{"compound": "ScNi3Si2", "space_group": "C2/m", "method": "r2SCAN", "shear modulus [GPa]": 78.7, "Young's modulus [GPa]": 204}
{"compound": "Zr4NbC5", "space_group": "No. 166", "method": "r2SCAN", "shear modulus [GPa]": 184, "Young's modulus [GPa]": 442}
{"compound": "chalcopyrite zinc tin diphosphide", "method": "r2SCAN+rVV10", "shear modulus [GPa]": 44, "Young's modulus [GPa]": 110}
{"compound": "Co2Ni3", "space_group": "I4/mmm", "method": "PBEsol", "shear modulus [GPa]": 123, "Young's modulus [GPa]": 313, "measured": "Co0.4Ni0.6 (alloy, Fm-3m): Young's modulus 199.07 GPa (film, electrodeposited)"}
{"compound": "BaZnIn", "space_group": "No. 12", "method": "r2SCAN", "shear modulus [GPa]": 13, "Young's modulus [GPa]": 32}
{"compound": "dilithium cuprate", "space_group": "No. 71", "method": "r2SCAN", "shear modulus [GPa]": 50, "Young's modulus [GPa]": 129}
{"compound": "Sr5Nb5O17", "space_group": "No. 58", "method": "r2SCAN", "shear modulus [GPa]": 66, "Young's modulus [GPa]": 167}
{"compound": "NbMo2O6", "space_group": "P42/mnm", "method": "r2SCAN", "shear modulus [GPa]": 91, "Young's modulus [GPa]": 240}